Calculated properties

| compound | space group | case | method | remark | result |
|---|---|---|---|---|---|
| elementary step CH2CH* + * → CH2C* + H* on W(110) | - | - | r2SCAN+rVV10//rev-vdW-DF2 | not checked against measurements | ΔE_rxn (species adsorbed separately) -0.31 eV |
| alpha-quartz silicon dioxide | - | N-N pair (N_O–N_O), charge -1, spin 1/2, about C1 symmetry, nucleus: Si with 2 N at 1.64 to 1.67 Å and 2 O at 1.65 Å, 1.67 Å from the atom with the most spin | PBEsol on HSE06 geometries | HSE06, which gave the structure, may spread the hole too far | Voronoi spin population of the atom -0.007 electrons |
| monoclinic HfO2(010) between Mo(110) electrodes | - | model's 2 Hf atoms bonded to six O in the monoclinic HfO2(010) in a stack | PBEsol on r2SCAN geometries | atoms' shifts narrowly missed their lab check; one small model of the interface; the shift's zero is unsure by a few tenths of an eV; the frozen core made Hf's shifts 21% too large in test molecules | average hafnium 4f binding-energy shift without final-state effects, measured from the mean line position in monoclinic HfO2(010) at a distance of 3 to 5.5 Å from the metal -0.48 eV; min. initial-state Hf 4f BE shift vs. the mean line in m-HfO2(010) at 3–5.5 Å from the metal -0.68 eV; maximum initial-state Hf 4f core-level shift relative to the mean line in monoclinic HfO2(010) at 3 to 5.5 Å from the metal -0.28 eV |
| HCl attack on a Ti(OH)2F-OTi(OH)3 cluster representing TiO2 with Ti–O bond rupture in aqueous medium | - | via initial addition of the incoming ligand to the metal, 1 M etchant as a preformed complex, 3 added explicit waters | ωB97M-V/SMD//B3LYP-D4 | this method missed its lab check; the metal has fewer neighbors than in many solids, so may react far more easily than its film; the metal may hold too few waters; ωB97M-V's barriers on metals are below measured ones; forms with a further bridge, which can be much lower, were left out | Gibbs free energy of activation ΔG‡ at 25 °C for the greatest climb from the reactants or any previously reached minimum 31.8 kJ mol⁻¹; log10(k_Eyring/s⁻¹) per bond at 25 °C with 1 mol/L pre-associated etchant 7.2 |
| gallium(III) arsenide | F-43m, no. 216 | relaxed [111] tensile loading at a fixed hydrostatic pressure of 8 GPa, with the pressurized crystal as the stress and strain reference | HSE06 on r2SCAN geometries | on a coarse k-mesh that may miss the band edges | bandgap at the r2SCAN peak stress 0.00 eV |
| atomic F adsorbed on Ir(111) precovered with 3.9 C per nm² | - | 1.03 nm² cell | rev-vdW-DF2 | the search may have missed a lower arrangement of the layer | net Bader charge of the adsorbate -0.56 e; adsorption-induced work function change 0.34 eV; highest harmonic vibrational frequency of the adsorbate 501 1/cm |
| gaseous InMe(CF3) | - | name: methyl(trifluoromethyl)indium | ωB97M-V without VV10//ωB97X-D3(BJ) | not checked against measurements | isotropic static electronic polarizability 11.2 Å^3 |
| (111) SrTiO3/CaTiO3 perovskite SL | - | 1 and 1 cation planes in turn, stress-free, space group Pmn21, pseudocubic axes a ≤ b ≤ c, single domain at 0 K and fixed strain | DFT (PBEsol) | the same calculation in r2SCAN+rVV10 missed its lab check; the cell is polar, so this may be a frozen ferroelectric's response; omits the quantum motion that keeps real SrTiO3 non-polar | cross-plane relative permittivity εr between applied fields of ±1 MV/cm 255; polarization induced by 1 MV/cm (normal to the layers, in the stiffer sense) 12.65 μC/cm²; energy density stored at 1 MV/cm (normal to the layers, in the stiffer sense) 4.54 J/cm³; polarization induced by 1 MV/cm (normal to the layers, in the softer sense) 32.40 μC/cm²; energy density stored at 1 MV/cm (normal to the layers, in the softer sense) 17.60 J/cm³ |